1. gas-phase dissociative electron attachment e⁻ + Sr(allyl)2 → Sr(allyl) + allyl⁻: ωB97M-V//ωB97X-D3(BJ) (remark: not checked against measurements) thermochemical reaction threshold ΔE(0 K) 2.01 eV
2. gas-phase ion-pair formation e⁻ + SeMeCl → SeMe⁺ + Cl⁻ + e⁻: CCSD(T)//ωB97X-D3(BJ) (remark: not checked against measurements) thermochemical reaction threshold ΔE(0 K) 7.92 eV
3. the gas-phase dissociative ionization e⁻ + BCl2Br → BClBr⁺ + Cl + 2 e⁻: PBE0-D3(BJ)//ωB97X-D3(BJ) (remark: not checked against measurements) thermochemical reaction threshold ΔE(0 K) 12.31 eV
4. formation of the BeF⁺/F⁻ ion pair in electron collisions with free BeF2 molecules: PBE0-D3(BJ)//ωB97X-D3(BJ) (remark: not checked against measurements) thermochemical reaction threshold ΔE(0 K) 12.89 eV
5. gas-phase dissociative electron attachment e⁻ + ZnMe(Me-amd) → ZnMe⁻ + Me-amd, Me-amd: N,N'-dimethylacetamidinato: PBE0-D3(BJ)//ωB97X-D3(BJ) (remark: not checked against measurements) thermochemical reaction threshold ΔE(0 K) 2.77 eV
6. gas-phase ion-pair formation e⁻ + SiMe3F → SiMe3⁺ + F⁻ + e⁻: CCSD(T)//ωB97X-D3(BJ) (remark: not checked against measurements) thermochemical reaction threshold ΔE(0 K) 9.81 eV
7. NiPr2⁻ + SiH3 fragmentation channel in DEA to gaseous SiH3(NiPr2): B2GP-PLYP-D3(BJ)//ωB97X-D3(BJ) (remark: not checked against measurements) thermochemical reaction threshold ΔE(0 K) 2.99 eV
8. dissociative ionization of gaseous SiBr3I into SiBr3 + I⁺ + 2 e⁻ by electron impact: B2GP-PLYP-D3(BJ)//ωB97X-D3(BJ) (remark: not checked against measurements) thermochemical reaction threshold ΔE(0 K) 13.21 eV
9. gas-phase ion-pair formation e⁻ + Co(allyl)(CO) → Co(CO)⁺ + allyl⁻ + e⁻: ωB97M-V//ωB97X-D3(BJ) (remark: not checked against measurements; unsure, as CCSD(T) disagrees) thermochemical reaction threshold ΔE(0 K) 8.77 eV
10. OH⁻ + ZnH fragmentation channel in DEA to gaseous ZnH(OH): r2SCAN-D4//ωB97X-D3(BJ) (remark: not checked against measurements) thermochemical reaction threshold ΔE(0 K) 2.63 eV
11. gas-phase ion-pair formation e⁻ + SiMeI3 → SiMeI2⁺ + I⁻ + e⁻: r2SCAN-D4//ωB97X-D3(BJ) (remark: not checked against measurements) thermochemical reaction threshold ΔE(0 K) 6.95 eV
12. gas-phase dissociative ionization e⁻ + Zn(SiMe3) → Zn⁺ + SiMe3 + 2 e⁻: CCSD(T)//ωB97X-D3(BJ) (remark: not checked against measurements) thermochemical reaction threshold ΔE(0 K) 10.01 eV
13. the gas-phase dissociative electron attachment e⁻ + AlH2(vinyl) → AlH2 + C2H3⁻: PBE0-D3(BJ)//ωB97X-D3(BJ) (remark: not checked against measurements) thermochemical reaction threshold ΔE(0 K) 3.20 eV
14. gas-phase dissociative ionization e⁻ + ZnMe(NEtMe) → Zn(NEtMe) + CH3⁺ + 2 e⁻: CCSD(T)//ωB97X-D3(BJ) (remark: not checked against measurements) thermochemical reaction threshold ΔE(0 K) 13.15 eV
15. the gas-phase dissociative ionization e⁻ + HfOF → HfF + O⁺ + 2 e⁻: PBE0-D3(BJ)//ωB97X-D3(BJ) (remark: not checked against measurements) thermochemical reaction threshold ΔE(0 K) 21.12 eV
16. dissociative ionization of gaseous AsOI2 into AsI2 + O⁺ + 2 e⁻ by electron impact: ωB97M-V//ωB97X-D3(BJ) (remark: not checked against measurements) thermochemical reaction threshold ΔE(0 K) 17.14 eV
17. NH2⁻ + IrF2 fragmentation channel in DEA to gaseous IrF2(NH2): PBE0-D3(BJ)//ωB97X-D3(BJ) (remark: not checked against measurements) thermochemical reaction threshold ΔE(0 K) 2.10 eV
18. gas-phase electron–RhF4 collision process yielding the RhF3⁺ fragment ion, a neutral F atom and 2 free electrons: B2GP-PLYP-D3(BJ)//ωB97X-D3(BJ) (remark: not checked against measurements; a ground state's spin is unsure) thermochemical reaction threshold ΔE(0 K) 14.14 eV
19. the gas-phase dissociative ionization e⁻ + Ni(CO)2(PH3) → Ni(CO)2 + PH3⁺ + 2 e⁻: PBE0-D3(BJ)//ωB97X-D3(BJ) (remark: not checked against measurements) thermochemical reaction threshold ΔE(0 K) 10.91 eV
20. the gas-phase dissociative ionization e⁻ + AlH(NEt2) → Al(NEt2)⁺ + H + 2 e⁻: B2GP-PLYP-D3(BJ)//ωB97X-D3(BJ) (remark: not checked against measurements) thermochemical reaction threshold ΔE(0 K) 9.31 eV
21. Co(CO)2⁻ formation through loss of neutral NO in DEA to gaseous Co(CO)2(NO): CCSD(T)//ωB97X-D3(BJ) (remark: not checked against measurements; some of this molecule's thresholds have a large triples correction; a ground state's spin is unsure) thermochemical reaction threshold ΔE(0 K) 1.12 eV
22. gas-phase TiCl(OH)⁺ production via e⁻ + TiCl(OH)2 → TiCl(OH)⁺ + OH + 2e⁻: ωB97M-V//ωB97X-D3(BJ) (remark: not checked against measurements) thermochemical reaction threshold ΔE(0 K) 12.40 eV
23. the gas-phase ion-pair formation e⁻ + SiCl3(OAc) → SiCl3⁺ + OAc⁻ + e⁻: r2SCAN-D4//ωB97X-D3(BJ) (remark: not checked against measurements) thermochemical reaction threshold ΔE(0 K) 9.58 eV
24. the gas-phase dissociative ionization e⁻ + Sn(NMe2)2 → Sn(NMe2) + NMe2⁺ + 2 e⁻: PBE0-D3(BJ)//ωB97X-D3(BJ) (remark: not checked against measurements; a ground state's spin is unsure; the ion is taken intact, though it has a lower isomer) thermochemical reaction threshold ΔE(0 K) 11.09 eV
25. gas-phase dissociative electron attachment e⁻ + MePO3H2 → CH3PO2OH⁻ + H, parent molecule: methylphosphonic acid: PBE0-D3(BJ)//ωB97X-D3(BJ) (remark: not checked against measurements) thermochemical reaction threshold ΔE(0 K) 0.88 eV
26. dissociative electron attachment to gas-phase RhCl2(NH2) yielding RhCl(NH2)⁻ + Cl: ωB97M-V//ωB97X-D3(BJ) (remark: not checked against measurements; a ground state's spin is unsure) thermochemical reaction threshold ΔE(0 K) 0.24 eV
27. the gas-phase dissociative electron attachment e⁻ + TaO2I → TaOI + O⁻: ωB97M-V//ωB97X-D3(BJ) (remark: not checked against measurements; a ground state's spin is unsure) thermochemical reaction threshold ΔE(0 K) 5.47 eV
28. the gas-phase dissociative electron attachment e⁻ + GeH2(OH)2 → GeH(OH)2 + H⁻: r2SCAN-D4//ωB97X-D3(BJ) (remark: not checked against measurements) thermochemical reaction threshold ΔE(0 K) 2.66 eV
29. gas-phase dissociative ionization e⁻ + HNEt2 → CH3CH2NHCH2CH2⁺ (rearranged) + H + 2 e⁻, parent molecule: diethylamine: PBE0-D3(BJ)//ωB97X-D3(BJ) thermochemical reaction threshold ΔE(0 K) 8.95 eV
30. gas-phase dissociative ionization e⁻ + SnCl3(NHtBu) → SnCl2(NHtBu) + Cl⁺ + 2 e⁻: PBE0-D3(BJ)//ωB97X-D3(BJ) (remark: not checked against measurements) thermochemical reaction threshold ΔE(0 K) 16.45 eV
31. gas-phase dissociative ionization e⁻ + GeH2(iPr) → GeH(iPr) + H⁺ + 2 e⁻: ωB97M-V//ωB97X-D3(BJ) (remark: not checked against measurements) thermochemical reaction threshold ΔE(0 K) 15.79 eV
32. the gas-phase ion-pair formation e⁻ + SiH2(NCMe) → SiH2⁻ + MeCN⁺ + e⁻, NCMe: acetonitrile: ωB97M-V//ωB97X-D3(BJ) (remark: not checked against measurements) thermochemical reaction threshold ΔE(0 K) 11.73 eV